Calculated properties

We ran DFT-r2SCAN on orthorhombic CaTiO3(001) (2 O termination above O) and found that its E − E_VBM of occupied surface states is 0.12 eV and its mean of the two principal surface stresses (tension positive) is 1.5 N/m. When α-CaZn2(PO4)2(001) (O termination above Zn) is calculated with DFT-r2SCAN, the E − E_VBM of occupied surface states is 0.54 eV and the mean of the two principal surface stresses (tension positive) is -0.3 N/m. We ran DFT-r2SCAN on monoclinic AuAsO4(10-1) (space group #15) (O termination above O and AuAs) and found that its E − E_VBM of occupied surface states is 0.20 eV and its mean of the two principal surface stresses (tension positive) is -1.1 N/m. When orthorhombic CuGa2O(SeO3)3(001) (space group #53) (O termination above Se) is calculated with DFT-r2SCAN, the E − E_VBM of occupied surface states is 0.11 eV and the mean of the two principal surface stresses (tension positive) is 0.2 N/m. When the (101) surface of Mn2CrSbO6 (space group P21/c) (ending in O over O, O and Mn2CrSb) is calculated with r2SCAN+U, the E − E_VBM of occupied surface states is 0.52 eV, the energy of the lowest unoccupied surface state below the CBM is 0.69 eV and the mean of the two principal surface stresses (tension positive) is -0.6 N/m. We ran DFT-r2SCAN on the (011) surface of In(SeO3)(OH) (space group P-1) (ending in SeO (out of SeO2) over O, O (out of SeO2) and InO) and found that its E − E_VBM of occupied surface states is 0.13 eV and its mean of the two principal surface stresses (tension positive) is 0.3 N/m. We ran DFT-r2SCAN on monoclinic ordered Rb0.5Li0.5F(110) (space group #15) (Li termination above F) and found that its E − E_VBM of occupied surface states is 0.47 eV and its mean of the two principal surface stresses (tension positive) is 0.3 N/m. When the (10-1) surface of Ca3Al2TiO8 (space group P21) (ending in CaAl over O) is calculated with DFT-r2SCAN, the E − E_VBM of occupied surface states is 0.52 eV, the energy of the lowest unoccupied surface state below the CBM is 0.11 eV and the mean of the two principal surface stresses (tension positive) is -1.8 N/m. When a (10-14) slab of smithsonite (ZnCO3) (space group #167) (O termination above ZnCO) is calculated with DFT-r2SCAN, the E − E_VBM of occupied surface states is 0.35 eV and the mean of the two principal surface stresses (tension positive) is 1.9 N/m. We ran DFT-r2SCAN on a (001) slab of monoclinic calcium titanium fluoride (CaTi2F10) (space group #5) (a half-occupied layer of F termination above F and TiF) and found that its E − E_VBM of occupied surface states is 0.32 eV, its energy of the lowest unoccupied surface state below the CBM is 0.16 eV and its mean of the two principal surface stresses (tension positive) is 0.3 N/m. When the (11-26) surface of BaCa6O(PO4)4 (space group R-3m) (ending in half a plane of O over Ca, O, half a plane of O and O) is calculated with DFT-r2SCAN, the E − E_VBM of occupied surface states is 0.13 eV, the energy of the lowest unoccupied surface state below the CBM is 0.42 eV and the mean of the two principal surface stresses (tension positive) is 0.4 N/m. We ran DFT-r2SCAN on the (111) surface of Rb2C2O4 (space group Pbam) (ending in O over Rb) and found that its E − E_VBM of occupied surface states is 0.33 eV and its mean of the two principal surface stresses (tension positive) is 0.0 N/m. When the (10-11) surface of LaInO3 (space group P63/mmc) (ending in half a plane of La over 2 O) is calculated with DFT-r2SCAN, the E − E_VBM of occupied surface states is 0.25 eV and the mean of the two principal surface stresses (tension positive) is 0.1 N/m. When orthorhombic Sm(SeO3)Cl(001) (space group #62) (OCl termination above Se) is calculated with DFT-r2SCAN (remark: 4f levels left out), the E − E_VBM of occupied surface states is 0.72 eV and the mean of the two principal surface stresses (tension positive) is 0.8 N/m. When orthorhombic ZnGaON(110) (space group #26) (ZnGaON termination above ZnGaON) is calculated with DFT-r2SCAN, the E − E_VBM of occupied surface states is 0.57 eV and the mean of the two principal surface stresses (tension positive) is -1.2 N/m. When orthorhombic CsNaMoO4·2H2O(101) (space group #19) (O termination above Cs) is calculated with DFT-r2SCAN, the E − E_VBM of occupied surface states is 0.17 eV and the mean of the two principal surface stresses (tension positive) is 0.2 N/m. When a (001) slab of orthorhombic barium calcium vanadium oxide (BaCaV2O7) (space group #62) (O termination above O and O) is calculated with DFT-r2SCAN, the E − E_VBM of occupied surface states is 0.40 eV and the mean of the two principal surface stresses (tension positive) is 0.4 N/m. We ran DFT-r2SCAN on the (01-12) surface of SrGa2Sb2O7 (space group R32) (ending in half a plane of O over Sb) and found that its E − E_VBM of occupied surface states is 0.48 eV and its mean of the two principal surface stresses (tension positive) is 0.9 N/m. When cubic ordered Sr0.25Ca0.75F2(111) (space group #221) (4 F termination above SrCa3) is calculated with DFT-r2SCAN, the E − E_VBM of occupied surface states is 0.19 eV, the energy of the lowest unoccupied surface state below the CBM is 0.18 eV and the mean of the two principal surface stresses (tension positive) is 1.6 N/m. When delafossite SmCuO2(01-12) (O termination above SmCu) is calculated with DFT-r2SCAN (remark: 4f levels left out), the E − E_VBM of occupied surface states is 0.28 eV and the mean of the two principal surface stresses (tension positive) is 0.1 N/m. When the (100) surface of RbNaO (space group P4/nmm) (ending in RbNaO over RbNaO) is calculated with DFT-r2SCAN, the E − E_VBM of occupied surface states is 0.11 eV, the energy of the lowest unoccupied surface state below the CBM is 1.19 eV and the mean of the two principal surface stresses (tension positive) is 0.4 N/m. When the (110) surface of Ca2MnO4 (space group I4/mmm) (ending in half a plane of O over Ca2MnO2) is calculated with r2SCAN+U, the E − E_VBM of occupied surface states is 0.35 eV and the mean of the two principal surface stresses (tension positive) is 0.6 N/m. We ran DFT-r2SCAN on the (10-11) surface of LiMg4Ru2H13 (space group P63/mmc) (ending in MgH over MgH3) and found that its E − E_VBM of occupied surface states is 0.70 eV, its energy of the lowest unoccupied surface state below the CBM is 0.40 eV and its mean of the two principal surface stresses (tension positive) is 0.1 N/m. We ran r2SCAN+U on cubic Ni2SiO4(100) (space group #227) (a half-occupied layer of Ni2O4 termination above Si, Ni2O4, Si, Ni2O4, Si, Ni2O4 and Si) and found that its E − E_VBM of occupied surface states is 0.60 eV, its energy of the lowest unoccupied surface state below the CBM is 0.77 eV and its mean of the two principal surface stresses (tension positive) is -0.5 N/m.